Computed values

Task: estimate the an optimally tuned hybrid result for tetragonal potassium cyanide in No. 123.
Answer: calculated band gap 5.24 eV

Q: What does r2SCAN+rVV10 give for Zn3NiS5 in P21?
A: The largest local moment is 1.36 Bohr magnetons, the magnetisation μ0M is 0.00 T and the E(lowest non-FM order) − E(FM) is -47 meV per magnetic atom.

Q: What does r²SCAN give for monoclinic Ti2Ga2N in No. 8?
A: The volume is 13.5 Å^3/atom.

Q: What does r²SCAN give for hexagonal tantalum nitride in No. 194?
A: The ρ_calc is 15.15 g/cm^3, the energy above the lowest-energy combination of other phases is 54 meV/atom, the crystal binding energy relative to isolated atoms is 7.68 eV atom⁻¹ and the density of states at the Fermi level is 0.07 per eV per atom.
Measurements on TaN (hexagonal, P-62m) find a cohesive energy of 7.8 eV per atom (atomization enthalpy at 298 K, thermochemical cycle). Measurements on TaN (phase not stated) find a density of 14.1 g/cm³ (X-ray density).

Task: estimate the r²SCAN result for tetragonal FeNi3 in No. 139.
Answer: bulk modulus 210 GPa

Task: estimate the r²SCAN result for the hexagonal WOs3(10-13) surface in No. 194.
Answer: E_vac − EF 4.71 eV

Q: What does r²SCAN give for monoclinic In2Ge3N4 in No. 12?
A: The E_form is -0.04 eV atom⁻¹.

Q: What does r²SCAN give for the cubic KCo3Os4O12(100) surface in No. 204?
A: The surface energy γ is 1.31 J/m2.

Q: What does r²SCAN give for hexagonal Ca3WInAs5 in No. 186?
A: The E_form is -0.54 eV atom⁻¹.

Q: What does r2SCAN+U+rVV10 give for tetragonal PtTiSF6 in No. 122?
A: The volume is 14.5 Å^3/atom.

Q: What does r2SCAN+rVV10 give for hexagonal YAgTa2Te6 in No. 193?
A: The volume is 28.5 Å^3/atom.

Q: What does r²SCAN give for the (321) surface of Ti3Mn8Sn5 in Pm-3m?
A: The surface energy γ is 1.22 J/m2.